DFT results

Crystal & Space group & System & Functional & Remark & Result \\
\hline
(101)-oriented tetragonal Ca$_4$InSb surface & P4/mmm, #123 & 4.3 Å thick film & DFT-PBEsol & - & VBM depth below vacuum 2.51 eV \\
(001)-oriented tetragonal Pd$_2$Ta surface & I4/mmm, #139 & 8.4 Å thick film & PET-MAD-S 1.6 (machine-learned potential) & - & surface energy γ 2.01 J/m2 \\
Y2Rh3Cu & R-3m & neutral Y vacancy, 24-atom cell, from the pure elements & DFT (r2SCAN) & - & ΔE$_f$ 1.93 eV \\
monoclinic Sb$_6$SeTe$_8$ & C2/m, #12 & 2D sheet, 1-layer slab & HSE06+D3 & - & energy of cleavage 0.25 J/m2 \\
(100)-oriented tetragonal IrPtSi$_2$Y surface & P4/nmm, #129 & 10.2 Å thick film & DFT-PBEsol & - & surface energy γ 1.90 J/m2 \\
YScAu2Ge2 & P3m1 & Ag substituting for Au (7-fold site), 1 in 8 & BEEF-vdW & doubtful: the average over energy may be far from the value at the Fermi level itself, and can even change the other way & electronic density of states near the Fermi level (within about 0.4 eV) 0.378 states/eV per atom \\
LaIrCoP2 & I-4m2 & As substituting for P, 10% As & hybrid DFT (HSE06) & - & electronic density of states near the Fermi level (within about 0.4 eV) 0.332 states/eV per atom \\
(010)-oriented orthorhombic Co$_8$Fe$_2$MnNi surface & Cmm2, #35 & 15.7 Å thick film & hybrid DFT (HSE06) & - & electronic density of states near the Fermi level (within about 0.2 eV) 0.290 states/eV per atom; spin polarisation near the Fermi level -27.82 %; largest atomic spin magnetic moment 3.786 μB \\